Simulation summary

Compound & Case & Theory & Remark & Result \\
\hline
an adlayer of chd on Rh(111) & 1.01 nm² cell, chd: 1,3-cyclohexadiene & r²SCAN+rVV10//rev-vdW-DF2 & not checked against measurements; at best metastable in rev-vdW-DF2; a forced packing, past saturation; the slab's lower magnetic state isn't used & mean adsorption energy per adsorbate (negative if bound) (5.0 per nm²) -0.39 eV \\
Zn adatom layer on the (0001) face of ruthenium & 1.02 nm² cell & rev-vdW-DF2 & not checked against measurements; lies above a mixture of thinner and denser layers in rev-vdW-DF2 & mean adsorption energy per adsorbate (negative if bound) (3.9 per nm²) -1.71 eV; mean adsorption energy per adsorbate (negative if bound) (5.9 per nm²) -1.72 eV; mean adsorption energy per adsorbate (negative if bound) (7.9 per nm²) -1.76 eV; mean adsorption energy per adsorbate (negative if bound) (9.8 per nm²) -1.77 eV; mean adsorption energy per adsorbate (negative if bound) (11.8 per nm²) -1.82 eV; mean adsorption energy per adsorbate (negative if bound) (13.8 per nm²) -1.85 eV \\
CO adlayer/C49-TiSi$_2$(021) (Si-terminated, a < c < b) & 1.36 nm² cell & optB88-vdW//rev-vdW-DF2 & not checked against measurements & mean adsorption energy per adsorbate (negative if bound) (11.1 per nm²) -0.84 eV; mean adsorption energy per adsorbate (negative if bound) (11.8 per nm²) -0.77 eV \\
an adlayer of PF3 on Si-terminated hexagonal MoSi2(10-11) & 1.07 nm² cell & optB88-vdW//rev-vdW-DF2 & not checked against measurements & mean adsorption energy per adsorbate (negative if bound) (0.9 per nm²) -1.04 eV; mean adsorption energy per adsorbate (negative if bound) (1.9 per nm²) -0.98 eV; mean adsorption energy per adsorbate (negative if bound) (2.8 per nm²) -0.86 eV \\
1,3-CHD/Ir(211) & 1.09 nm² cell, chd: 1,3-cyclohexadiene & RPBE//rev-vdW-DF2 & not checked against measurements; a forced packing, past saturation & mean adsorption energy per adsorbate (negative if bound) (3.7 per nm²) 0.18 eV \\
adlayer of iPr-dad on Al/Ni-terminated NiAl(110) & 1.64 nm² cell, iPr-dad: 1,4-diisopropyl-1,4-diazabutadiene & optB88-vdW//rev-vdW-DF2 & not checked against measurements; at best metastable in rev-vdW-DF2; a forced packing, past saturation & mean adsorption energy per adsorbate (negative if bound) (3.0 per nm²) -0.43 eV \\
Ni(111) slab with a NO adsorbate layer & 0.85 nm² cell & r²SCAN+rVV10//rev-vdW-DF2 & not checked against measurements; lies above a mixture of thinner and denser layers in rev-vdW-DF2 & mean adsorption energy per adsorbate (negative if bound) (10.6 per nm²) -2.44 eV \\
CH$_3$-covered Si-terminated HfSi(210) surface (cell axes b < c < a) & 1.07 nm² cell & r²SCAN+rVV10//rev-vdW-DF2 & not checked against measurements & mean adsorption energy per adsorbate (negative if bound) (10.3 per nm²) -1.53 eV; mean adsorption energy per adsorbate (negative if bound) (11.2 per nm²) -1.47 eV \\
adlayer of cod on Al-terminated θ-CuAl2(001) & 1.83 nm² cell, cod: 1,5-cyclooctadiene & optB88-vdW//rev-vdW-DF2 & not checked against measurements; the surface itself rearranges; a forced packing, past saturation & mean adsorption energy per adsorbate (negative if bound) (3.8 per nm²) -0.85 eV \\
Mo(111) slab with a NO adsorbate layer & 1.2 nm² cell & RPBE//rev-vdW-DF2 & the surface itself rearranges; at best metastable in rev-vdW-DF2; a forced packing, past saturation & mean adsorption energy per adsorbate (negative if bound) (17.5 per nm²) -1.34 eV \\
AlF-covered Al/Ir-terminated IrAl(110) & 1.02 nm² cell & RPBE//rev-vdW-DF2 & not checked against measurements & mean adsorption energy per adsorbate (negative if bound) (11.7 per nm²) -2.16 eV \\
adlayer of iPr-dad on Co/Si-terminated CoSi(100) & 1.56 nm² cell, iPr-dad: 1,4-diisopropyl-1,4-diazabutadiene & RPBE//rev-vdW-DF2 & not checked against measurements; a forced packing, past saturation & mean adsorption energy per adsorbate (negative if bound) (3.2 per nm²) 2.20 eV \\
Cu(111) slab with a N(CH$_3$)$_3$ adsorbate layer & 0.9 nm² cell & optB88-vdW//rev-vdW-DF2 & - & mean adsorption energy per adsorbate (negative if bound) (1.1 per nm²) -0.92 eV; mean adsorption energy per adsorbate (negative if bound) (2.2 per nm²) -0.80 eV \\
W(110) slab with a CO adsorbate layer & 1.14 nm² cell & r²SCAN+rVV10//rev-vdW-DF2 & at best metastable in rev-vdW-DF2; a forced packing, past saturation & mean adsorption energy per adsorbate (negative if bound) (18.4 per nm²) -1.03 eV \\
Pt(111) slab with a CH$_3$ adsorbate layer & 1.29 nm² cell & r²SCAN+rVV10//rev-vdW-DF2 & at best metastable in rev-vdW-DF2; a forced packing, past saturation & mean adsorption energy per adsorbate (negative if bound) (11.7 per nm²) -1.43 eV \\
adsorbate layer of CO on NbSi$_2$(10$\bar{1}$2) with Si termination & 1.53 nm² cell & optB88-vdW//rev-vdW-DF2 & not checked against measurements; the surface itself rearranges; at best metastable in rev-vdW-DF2; a forced packing, past saturation & mean adsorption energy per adsorbate (negative if bound) (13.7 per nm²) -0.56 eV \\
Al-terminated γ-TiAl(110) bearing a NH$_3$ adlayer & 1.37 nm² cell & optB88-vdW//rev-vdW-DF2 & not checked against measurements; the program warned about an electronic state & mean adsorption energy per adsorbate (negative if bound) (6.6 per nm²) -0.46 eV \\